With r2SCAN meta-GGA, we obtain for GaCrO3 in R3c a largest atomic moment of 2.45 μB, a magnetisation of 0.72 T and a lead of parallel spins over the best other order of 5 meV per magnetic atom.

Calculations on Ti4Ta11 in C2/m with GGA-PBEsol yield a formation energy of 0.04 eV per atom.

With Boltzmann transport with scattering in proportion to the density of states (r²SCAN's bands fitted to HSE06's, with spin-orbit coupling), we obtain for RbSn3Sb3 in Pnma (temperature: 900, bands: hse06) a Seebeck coefficient without doping at 900 K, with scattering in proportion to the density of states of -180 μV/K.

Calculations on ordered CdGeAs0.5P1.5 (30-1) in C2 with r2SCAN meta-GGA yield an ionization potential of 5.31 eV.

Calculations on Cs2AgIn3Te6 in C2/c with r2SCAN meta-GGA yield a volume of 41.0 Å³ per atom.

Calculations on α-magnesium antimonide with r²SCAN's bands fitted to HSE06's (with spin-orbit coupling) yield a band gap of the bands used, in HSE06 with spin-orbit coupling of 0.48 eV.

Calculations on Hg2Ga4GeSiP8 in P2 with HSE06 hybrid DFT yield a volume of 21.1 Å³ per atom.

Calculations on Cu2InAlSe4 in I-4 with r2SCAN meta-GGA yield a shear modulus of 27 GPa and a Young's modulus of 71 GPa.

With r²SCAN+rVV10, we obtain for ScGeSe3 in R-3 a formation energy of -1.11 eV per atom.

With HSE06+D3, we obtain for Ga16W2O24Se3S in Cm a net magnetic moment of 0.00 μB per atom.

With r2SCAN meta-GGA, we obtain for chalcopyrite BeSiAs2 a calculated band gap of 1.32 eV.

Calculations on AuBe2 (10-12) in P63/mmc with r2SCAN meta-GGA yield a surface energy of 1.57 J/m².